According to HSE06 on r²SCAN geometries, an O atom (bonded to 2 In and 2 Ga at 1.91 to 2.33 Å) in amorphous indium-gallium oxide (2:1 In:Ga) (quenched sample no. 8, free of defects) (remark: such values missed their lab check; a learned potential made the glass) has a ¹⁷O NMR quadrupolar coupling parameter C_Q of 1.60 MHz.

According to HSE06 on r²SCAN geometries, an O atom (bonded to 2 Ga and 1 Zn; 3.96 Å from the defect) at an O vacancy with one H 2.0 Å away (charge -1; as H on metal; the missing O was bonded to 2 Ga and 2 Zn; the metals nearest to the vacant site are Ga at 1.5 Å, Zn at 1.6 Å, Ga at 2.0 Å, Zn at 2.7 Å and Zn at 2.8 Å) in amorphous gallium-zinc oxide (2:1 Ga:Zn) (remark: such values missed their lab check; a learned potential made the glass; metals trap two of the electrons) has a ¹⁷O NMR quadrupolar coupling parameter C_Q of 5.39 MHz.

At the r2SCAN level, an O atom (bonded to 3 Ga; 3.32 Å from the defect) at an O vacancy (charge 0; the missing O was bonded to 3 Ga; nearest metals Ga at 1.3 Å, Ga at 1.4 Å, Ga at 3.0 Å, Ga at 3.2 Å and Ga at 3.5 Å) in amorphous Ga-Zn oxide (Ga:Zn = 5:1) (remark: such values missed their lab check; a learned potential made the glass; includes a lasting rearrangement of the glass) shows a ¹⁷O NMR quadrupolar coupling parameter C_Q of 4.86 MHz and a quadrupole asymmetry parameter η of 0.73.

At the HSE06 on r²SCAN geometries level, an O atom (bonded to 3 Ga at 1.85 to 1.99 Å) in In-Ga-Zn oxide (amorphous, 1:4:1 metal atomic ratio) (quenched sample no. 5, free of defects) (remark: such values missed their lab check; a learned potential made the glass) shows a ¹⁷O NMR quadrupolar coupling parameter C_Q of 4.93 MHz.

According to r2SCAN, an O atom (bonded to 1 In and 2 Ga at 1.84 to 2.13 Å) in In-Ga-Zn oxide (amorphous, 2:3:1 metal atomic ratio) (quenched sample no. 5, free of defects) (remark: such values missed their lab check; a learned potential made the glass) has a ¹⁷O NMR quadrupolar coupling parameter C_Q of 4.62 MHz and a quadrupole asymmetry parameter η of 0.68.

At the HSE06 on r²SCAN geometries level, an O atom (bonded to 3 In and 1 Ga at 1.88 to 2.35 Å) in In-Ga-Zn oxide (amorphous, 3:2:1 metal atomic ratio) (quenched sample no. 6, free of defects) (remark: such values missed their lab check; a learned potential made the glass) shows a ¹⁷O NMR quadrupolar coupling parameter C_Q of 2.78 MHz.

According to HSE06 on r²SCAN geometries, an O atom (bonded to 3 In; 3.90 Å from the defect) at interstitial H (charge +1; as a hydroxyl; nearest metals Ga at 2.4 Å, Ga at 2.5 Å, In at 2.6 Å, Ga at 2.9 Å and In at 3.3 Å) in amorphous indium-gallium oxide (1:2 In:Ga) (remark: such values missed their lab check; a learned potential made the glass; includes a lasting rearrangement of the glass) has a ¹⁷O NMR quadrupolar coupling parameter C_Q of 5.86 MHz.

At the r2SCAN level, an O atom (bonded to 4 Zn at 1.91 to 2.14 Å) in amorphous In-Zn oxide (In:Zn = 1:5) (defect-free, quenched sample 4) (remark: such values missed their lab check; a learned potential made the glass) shows a ¹⁷O NMR quadrupolar coupling parameter C_Q of -2.18 MHz and a quadrupole asymmetry parameter η of 0.88.

According to HSE06 on r²SCAN geometries, an O atom (neighbours Zn at 1.86 Å (which has 3 O), Ga at 1.87 Å (4 O), Ga at 1.89 Å (4 O); 3.33 Å from the defect) at an O vacancy (charge +2; the missing O was bonded to 2 In and 1 Ga; nearest metals In at 2.3 Å, In at 2.3 Å, Ga at 3.2 Å, Ga at 3.3 Å and Ga at 3.3 Å) in In-Ga-Zn oxide (amorphous, 1:1:2 metal atomic ratio) (remark: such values missed their lab check; a learned potential made the glass; includes a lasting rearrangement of the glass) has a ¹⁷O NMR quadrupolar coupling parameter C_Q of 5.79 MHz and a quadrupole asymmetry parameter η of 0.51.

At the r2SCAN level, an O atom (bonded to 3 In; 2.64 Å from the defect) at an O vacancy holding one H (charge -1; as H on metal; the missing O was bonded to 4 In; nearest metals In at 2.0 Å, In at 2.1 Å, In at 2.3 Å, In at 2.4 Å and In at 3.8 Å) in amorphous indium-gallium oxide (1:1 In:Ga) (remark: such values missed their lab check; a learned potential made the glass; it may ionize in a larger cell; metals trap two of the electrons, and in HSE06 such forms are almost never as stable as charge +1) shows a ¹⁷O NMR quadrupolar coupling parameter C_Q of 3.00 MHz and a quadrupole asymmetry parameter η of 0.82.

At the HSE06 on r²SCAN geometries level, an O atom (bonded to 2 Ga and 1 Zn; 2.49 Å from the defect) at interstitial H (charge -1; as a hydroxyl; nearest metals Ga at 2.3 Å, Ga at 2.5 Å, Ga at 2.5 Å, Zn at 3.0 Å and Zn at 3.5 Å) in amorphous Ga-Zn oxide (Ga:Zn = 1:2) (remark: such values missed their lab check; a learned potential made the glass; metals trap two of the electrons, and in HSE06 such forms are almost never as stable as charge +1) shows a ¹⁷O NMR quadrupolar coupling parameter C_Q of 6.26 MHz.

According to HSE06 on r²SCAN geometries, an O atom (bonded to 1 In, 1 Ga and 1 Zn; 3.30 Å from the defect) at an O vacancy holding one H (charge +1; as H on metal; the missing O was bonded to 4 Zn; nearest metals Zn at 1.8 Å, Zn at 2.1 Å, Zn at 2.7 Å, Zn at 2.8 Å and Ga at 3.5 Å) in amorphous In-Ga-Zn oxide (In:Ga:Zn = 1:3:6) (remark: such values missed their lab check; a learned potential made the glass) has a ¹⁷O NMR quadrupolar coupling parameter C_Q of 5.29 MHz.

According to HSE06 on r²SCAN geometries, an O atom (bonded to 3 In; to 3 In and 1 Zn without the defect; 3.74 Å from the defect) at interstitial H (charge -1; as H on metal; nearest metals Zn at 1.6 Å, Zn at 1.7 Å, In at 2.9 Å, In at 3.3 Å and Zn at 3.6 Å) in amorphous indium-zinc oxide (2:1 In:Zn) (remark: such values missed their lab check; a learned potential made the glass; usually not the lowest form at this charge; includes a lasting rearrangement of the glass) has a ¹⁷O NMR quadrupolar coupling parameter C_Q of 5.51 MHz.

According to r2SCAN, an O atom (bonded to 1 Ga and 2 Zn at 1.80 to 1.93 Å) in In-Ga-Zn oxide (amorphous, 1:2:1 metal atomic ratio) (quenched sample no. 6, free of defects) (remark: such values missed their lab check; a learned potential made the glass) has a ¹⁷O NMR quadrupolar coupling parameter C_Q of 5.15 MHz and a quadrupole asymmetry parameter η of 0.61.

According to r2SCAN, an O atom (bonded to 4 In at 2.16 to 2.28 Å) in amorphous indium-gallium oxide (3:1 In:Ga) (quenched sample no. 8, free of defects) (remark: such values missed their lab check; a learned potential made the glass) has a ¹⁷O NMR quadrupolar coupling parameter C_Q of 3.54 MHz and a quadrupole asymmetry parameter η of 0.23.

According to r2SCAN, an O atom (neighbours In at 2.15 Å (which has 5 O), In at 2.24 Å (6 O), In at 2.37 Å (4 O), In at 2.45 Å (6 O); 3.46 Å from the defect) at an O vacancy holding one H (charge -1; as H on metal; the missing O was bonded to 3 In; nearest metals In at 1.7 Å, In at 1.9 Å, In at 2.3 Å, Zn at 3.0 Å and In at 3.8 Å) in amorphous indium-zinc oxide (5:1 In:Zn) (remark: such values missed their lab check; a learned potential made the glass; it may ionize in a larger cell; metals trap two of the electrons, and in HSE06 such forms are almost never as stable as charge +1) has a ¹⁷O NMR quadrupolar coupling parameter C_Q of -3.09 MHz and a quadrupole asymmetry parameter η of 0.46.

According to r2SCAN, an O atom (bonded to 3 In and 1 Zn; to 4 In without the defect; 3.98 Å from the defect) at interstitial H (charge +1; as a hydroxyl; nearest metals Zn at 2.3 Å, Zn at 2.5 Å, Zn at 2.8 Å, Ga at 3.1 Å and Zn at 3.1 Å) in In-Ga-Zn oxide (amorphous, 3:1:2 metal atomic ratio) (remark: such values missed their lab check; a learned potential made the glass) has a ¹⁷O NMR quadrupolar coupling parameter C_Q of 1.85 MHz and a quadrupole asymmetry parameter η of 0.07.

According to HSE06 on r²SCAN geometries, an O atom (bonded to 4 In; 3.57 Å from the defect) at an O vacancy with one H 2.6 Å away (charge -1; as H on metal; the missing O was bonded to 3 In; the metals nearest to the vacant site are In at 1.9 Å, In at 2.2 Å, In at 2.3 Å, In at 2.9 Å and Zn at 3.2 Å) in amorphous In-Ga-Zn oxide (In:Ga:Zn = 10:1:1) (remark: such values missed their lab check; a learned potential made the glass; it may ionize in a larger cell; metals trap two of the electrons, and in HSE06 such forms are almost never as stable as charge +1) has a ¹⁷O NMR quadrupolar coupling parameter C_Q of 1.27 MHz.

At the HSE06 on r²SCAN geometries level, an O atom (bonded to 1 In and 3 Zn at 1.94 to 2.17 Å) in amorphous In-Ga-Zn oxide (In:Ga:Zn = 1:3:2) (defect-free, quenched sample 8) (remark: such values missed their lab check; a learned potential made the glass) shows a ¹⁷O NMR quadrupolar coupling parameter C_Q of -2.82 MHz.

According to HSE06 on r²SCAN geometries, an O atom (bonded to 1 In and 3 Zn; 3.87 Å from the defect) at an O vacancy (charge +2; the missing O was bonded to 3 In; nearest metals In at 2.1 Å, In at 2.2 Å, In at 2.4 Å, Ga at 3.2 Å and In at 3.3 Å) in a-InGaZnO₄ (remark: such values missed their lab check; a learned potential made the glass) has a ¹⁷O NMR quadrupolar coupling parameter C_Q of -2.65 MHz.

According to r2SCAN, an O atom (bonded to 4 Ga; to 3 Ga without the defect; 3.55 Å from the defect) at interstitial H (charge -1; as a hydroxyl; nearest metals Ga at 2.4 Å, Ga at 2.6 Å, Ga at 2.7 Å, Ga at 2.7 Å and Ga at 2.8 Å) in amorphous indium-gallium oxide (1:5 In:Ga) (remark: such values missed their lab check; a learned potential made the glass; metals trap two of the electrons, and in HSE06 such forms are almost never as stable as charge +1) has a ¹⁷O NMR quadrupolar coupling parameter C_Q of -2.66 MHz and a quadrupole asymmetry parameter η of 0.81.

At the r2SCAN level, an O atom (neighbours Zn at 1.96 Å (which has 4 O), In at 2.09 Å (5 O), In at 2.11 Å (7 O); 2.72 Å from the defect) at interstitial H (charge -1; as H on metal; nearest metals In at 1.8 Å, In at 1.9 Å, Zn at 2.7 Å, Zn at 3.0 Å and In at 3.2 Å) in amorphous In-Ga-Zn oxide (In:Ga:Zn = 2:1:1) (remark: such values missed their lab check; a learned potential made the glass; usually not the lowest form at this charge) shows a ¹⁷O NMR quadrupolar coupling parameter C_Q of 2.97 MHz and a quadrupole asymmetry parameter η of 0.50.

At the r2SCAN level, an O atom (bonded to 2 In and 2 Zn at 1.98 to 2.25 Å) in In-Ga-Zn oxide (amorphous, 2:1:3 metal atomic ratio) (quenched sample no. 7, free of defects) (remark: such values missed their lab check; a learned potential made the glass) shows a ¹⁷O NMR quadrupolar coupling parameter C_Q of 2.38 MHz and a quadrupole asymmetry parameter η of 0.88.

According to r2SCAN, an O atom (bonded to 4 In at 2.17 to 2.46 Å) in a-In₂O₃ (quenched sample no. 7, free of defects) (remark: such values missed their lab check; a learned potential made the glass) has a ¹⁷O NMR quadrupolar coupling parameter C_Q of 3.43 MHz and a quadrupole asymmetry parameter η of 0.56.

According to r2SCAN, an O atom (bonded to 2 In and 2 Zn; 3.27 Å from the defect) at an O vacancy (charge 0; the missing O was bonded to 4 Zn; nearest metals Zn at 1.6 Å, Zn at 1.7 Å, Zn at 1.8 Å, Zn at 2.4 Å and Zn at 3.4 Å) in amorphous indium-zinc oxide (1:2 In:Zn) (remark: such values missed their lab check; a learned potential made the glass) has a ¹⁷O NMR quadrupolar coupling parameter C_Q of 1.83 MHz and a quadrupole asymmetry parameter η of 0.77.

According to LAK on r²SCAN geometries, an O atom (bonded to 2 In and 1 Zn; 3.10 Å from the defect) at an O vacancy (charge 0; the missing O was bonded to 1 In and 3 Zn; nearest metals Zn at 1.6 Å, Zn at 1.8 Å, Zn at 1.8 Å, In at 2.6 Å and Zn at 3.1 Å) in amorphous indium-zinc oxide (1:3 In:Zn) (remark: such values missed their lab check; a learned potential made the glass) has a ¹⁷O NMR quadrupolar coupling parameter C_Q of 5.82 MHz.

At the r2SCAN level, an O atom (bonded to 2 In and 2 Zn; 3.98 Å from the defect) at interstitial H (charge -1; as H on metal; nearest metals In at 1.8 Å, Zn at 2.6 Å, In at 3.1 Å, Zn at 3.1 Å and Zn at 3.1 Å) in amorphous indium-zinc oxide (1:1 In:Zn) (remark: such values missed their lab check; a learned potential made the glass; usually not the lowest form at this charge) shows a ¹⁷O NMR quadrupolar coupling parameter C_Q of -3.33 MHz and a quadrupole asymmetry parameter η of 0.27.

According to HSE06 on r²SCAN geometries, an O atom (bonded to 3 In and 1 Zn at 1.99 to 2.21 Å) in In-Ga-Zn oxide (amorphous, 3:1:1 metal atomic ratio) (quenched sample no. 7, free of defects) (remark: such values missed their lab check; a learned potential made the glass) has a ¹⁷O NMR quadrupolar coupling parameter C_Q of -1.69 MHz.

At the HSE06 on r²SCAN geometries level, an O atom (bonded to 3 Ga; 3.57 Å from the defect) at interstitial H (charge +1; as a hydroxyl; nearest metals Ga at 2.3 Å, Ga at 2.4 Å, Ga at 2.7 Å, Ga at 2.7 Å and Ga at 3.0 Å) in a-Ga₂O₃ (remark: such values missed their lab check; a learned potential made the glass) shows a ¹⁷O NMR quadrupolar coupling parameter C_Q of 5.38 MHz.

At the LAK on r²SCAN geometries level, an O atom (bonded to 1 Ga and 3 Zn; 2.46 Å from the defect) at interstitial H (charge -1; as H on metal; nearest metals Zn at 1.6 Å, Ga at 1.7 Å, Ga at 3.1 Å, Zn at 3.2 Å and Zn at 3.4 Å) in amorphous gallium-zinc oxide (1:5 Ga:Zn) (remark: such values missed their lab check; a learned potential made the glass; usually not the lowest form at this charge) shows a ¹⁷O NMR quadrupolar coupling parameter C_Q of -2.12 MHz.

At the LAK on r²SCAN geometries level, an O atom (bonded to 3 In and 1 Zn; 2.65 Å from the defect) at an O vacancy holding one H (charge -1; as H on metal; the missing O was bonded to 3 In and 1 Ga; nearest metals In at 2.2 Å, In at 2.6 Å, Ga at 2.7 Å, In at 2.8 Å and In at 3.3 Å) in amorphous In-Ga-Zn oxide (In:Ga:Zn = 5:1:6) (remark: such values missed their lab check; a learned potential made the glass; it may ionize in a larger cell; metals trap two of the electrons, and in HSE06 such forms are almost never as stable as charge +1) shows a ¹⁷O NMR quadrupolar coupling parameter C_Q of 1.14 MHz.